Computed values

optB88-vdW//rev-vdW-DF2 gives the reaction Ir(acac)3(g) + 3/2 Si2H6(g) → Ir(s) + 3 SiH3OC(CH3)(CHC(CH3)(O))(g) (acac: acetylacetonate) (remark: this method missed its lab check, putting depositions too far uphill) a ΔE_el for the reaction of -1.88 eV, a ΔG at 200 °C with each gas at 1 bar of -2.46 eV, a ΔG at 300 °C with each gas at 1 bar of -2.59 eV and a ΔG at 400 °C with each gas at 1 bar of -2.71 eV. RPBE//rev-vdW-DF2 gives the reaction MoI4(g) + 2 H2O(g) → Mo(s) + O2(g) + 4 HI(g) (remark: this method missed its lab check, putting depositions too far uphill) a ΔE_el for the reaction of 5.85 eV, a ΔG at 200 °C with each gas at 1 bar of 4.24 eV, a ΔG at 300 °C with each gas at 1 bar of 4.01 eV and a ΔG at 400 °C with each gas at 1 bar of 3.77 eV. r2SCAN+rVV10//rev-vdW-DF2 predicts that the reaction Rh(C2H4)2(acac)(g) + 9/2 CH3CH(CH3)OH(g) → Rh(s) + Hacac(g) + 9/2 CH3C(CH3)O(g) + 4 CH4(g) (Hacac: acetylacetone (enol), acac: acetylacetonate) (remark: this method missed its lab check, putting depositions too far uphill) has a ΔE_el for the reaction of -1.26 eV, a ΔG at 200 °C with each gas at 1 bar of -4.89 eV, a ΔG at 300 °C with each gas at 1 bar of -5.54 eV and a ΔG at 400 °C with each gas at 1 bar of -6.18 eV. rev-vdW-DF2 predicts that the reaction Ru(EtCp)(dmpd)(g) + 2 (CH3)3CNH2(g) → Ru(s) + 10 C2H4(g) + 2 HCN(g) (dmpd: 2,4-dimethylpentadienyl) (remark: this method missed its lab check, putting depositions too far uphill) has a ΔE_el for the reaction of 10.64 eV, a ΔG at 200 °C with each gas at 1 bar of 2.56 eV, a ΔG at 300 °C with each gas at 1 bar of 1.07 eV and a ΔG at 400 °C with each gas at 1 bar of -0.41 eV. optB88-vdW//rev-vdW-DF2 predicts that the deposition of one formula unit of solid Ru2Si3 from the gaseous precursors 2 Ru(CO)4 + 3 SiH3N(CH3)2 with 3 CH3NCH2 + 8 CO + 6 H2 as gaseous by-products (remark: this method missed its lab check, putting depositions too far uphill) has a ΔE_el for the reaction of 5.20 eV, a ΔG at 200 °C with each gas at 1 bar of -3.10 eV, a ΔG at 300 °C with each gas at 1 bar of -4.61 eV and a ΔG at 400 °C with each gas at 1 bar of -6.11 eV.